DFT results

Compound, Space group, Case, Theory, Remark, Result
LiCaGaF6, P312, "F_i^{×}, 27-atom supercell", HISS, -, calculated energy separation between the highest filled and lowest empty states 5.170 eV; net spin magnetic moment per cell 1 μ_B; maximum atom-resolved spin moment 0.748 μ_B
NbCo4Ag, F-43m, "H_i^{×}, 24-atom supercell", HSE, -, net spin magnetic moment per cell 23.89 μ_B; maximum atom-resolved spin moment 2.112 μ_B
Ru2IrCuAl2, P4/mmm, -, WC, -, N(E) within ~0.2 eV of EF 0.995 states/eV per atom
MgLa4Zn, P4/mmm, "V_Zn^{×}, 24-atom supercell", DFT-LDA, -, N(E) within ~0.4 eV of EF 1.212 states/eV per atom
Sn5SSe4, C2/m, -, GGA-PBEsol, without LO-TO splitting, maximum zone-center phonon frequency (no LO-TO splitting) 174 1/cm
Ta2SnO6(110) slab, C2/m, 10.6 Å thick layer, BEEF-vdW, -, calculated band-gap energy 2.9 eV
Ca3Pd2Au7, C2/m, -, PET-MAD-S 1.6 (machine-learned potential), -, bulk modulus 102 GPa
BiSO, I4/mmm, "(100) surface, 7.8 Å film", HSEsol+SOC, -, calculated direct band gap 1.450 eV
MgSc4C2S, P-6m2, "V_S^{×}, 32-atom supercell", HSE12, -, N(E) within ~0.4 eV of EF 0.350 states/eV per atom
Sr3SiO(100) slab, Pnma, 10.6 Å thick layer, HSE, -, mean nearest-neighbor separation 2.631 Å; extent of the slab's atomic coordinates along the surface normal 9.687 Å; minimum nearest-neighbour distance 2.432 Å
Sr6RhGa2, P-62m, -, r²SCAN, -, a-axis length 8.927 Å; c lattice constant 4.453 Å; ρ 4.150 g/cm^3; mean nearest-neighbor separation 3.310 Å; minimum nearest-neighbour distance 3.099 Å
CaPt3Al2, P6/mmm, "neutral Al vacancy, 36-atom cell, from the pure elements", PET-MAD-S 1.6 (machine-learned potential), -, E_f 2.4 eV